According to hybrid DFT (HSE06), Se migration along O-Si⁴⁺-O in amorphous SiO2 under -2.1% strain (model B, around site 47, Si-O-Si angles 129° and 137°) has an energy after the jump minus energy before of 1.07 eV and a migration energy of 1.44 eV. According to r²SCAN (our DFT code, free layers: 2, layers: 4), O* on Ir(111) has an adsorption energy of oxygen at a coverage of 1/4 ML of -1.82 eV, a differential adsorption energy of oxygen on going from 1/4 to 1/2 monolayer of -1.50 eV, a differential Ead of O (θ from 1/2 to 1 ML) of -0.577 eV and a work function shift at 1/4 ML coverage of 0.08 eV. According to PET-OMATPES (a learned potential), the Σ5(210) Co GB co-doped with N (interstitial position 1) and S (compact substitutional position) in a cell 2 times the base size has a per-defect segregation energy of -0.797 eV, a grain boundary formation energy of 0.587 J/m^2 and a grain boundary excess volume of 0.760 angstrom. According to PET-MAD (a learned potential, grain ang: 16, relaxed ang: 12), the Ru (11-22) GB with interstitial S (site 2) and a host vacancy (loose site) has a per-defect segregation energy of -1.33 eV, a grain boundary formation energy of 0.248 J/m^2 and a grain boundary excess volume of 0.646 angstrom. At the hybrid DFT (HSE06) level, the Ge jump across Si(II)-O-Si(IV) bridge no. 25 (bond angle 148°) in model A of the SiO2/Si(001) interface shows an energy after the jump minus energy before of 0.552 eV and a migration energy of 1.66 eV. According to MP2 (Psi4), the insertion reaction of Al(CH3) with the H3Si–OH σ bond has a dissociation energy of the complex back to reactants of 25.75 kJ/mol, an insertion TS energy relative to isolated reactants of 9.14 kJ/mol and an energy of reaction of -170.10 kJ/mol. At the a tunnelling model on r²SCAN (VASP, relaxed, cutoff ev: 420, force limit: 0.015, spin orbit: False) level, antimony replacing silicon at site 4 (surrounded by 3 Ti and 3 Si) in atomic plane 2 of sample 14 of an amorphous Ti0.50Si0.50 contact on silicon shows a decimal logarithm of the specific contact resistivity in ohm cm² of -9.31. According to hybrid DFT (HSE06), C migration along the NH–Si⁴⁺–O path (NH replacing O) at the Si(001)/SiO2 interface (model A, around site 25, Si–O–Si angles of 148° and 114°) has an energy after the jump minus energy before of 1.57 eV and a migration energy of 4.37 eV. At the a tunnelling model on r²SCAN (VASP, relaxed) level, substitutional Sb on Si site 1 (1 Ge and 3 Si neighbours) in plane 5 of the a-Ti0.50(Si,Ge)0.50/Si0.5Ge0.5 contact (wide sample 2) shows a decimal logarithm of the specific contact resistivity in ohm cm² of -9.27. At the a tunnelling model on HSE06 with spin–orbit coupling level, Al for Si in plane 2 (site 1, with 4 Si as neighbours) at a contact of amorphous Ti0.33Si0.67 on Si, sample 2 shows a decimal logarithm of the specific contact resistivity in ohm cm² of -8.97. At the HSE06 with spin–orbit coupling level, Se for Si in plane 3 (site 2, with 4 Si as neighbours) at a contact of amorphous Ti0.50Si0.50 on Si, sample 21 shows an impurity segregation energy from the bulk of -1.51 eV and a change in n-type Schottky barrier height of -0.624 eV. At the OrbMol (a learned potential, on PBE0 structures) level, C2F4 release from H2(H3SiO)Si-CF2CF3 shows an activation barrier of 2.076 eV and a net energy change on reaction of 0.085 eV.